formula; system; functional; remark; average adsorption energy per O atom relative to H2O(g) − H2(g), negative if exothermic [eV]
chemisorbed atomic O layer on the Ru(0001) surface; oxygen coverage 10.5 nm⁻²; rev-vdW-DF2; this method missed its lab check on pure metals; -0.21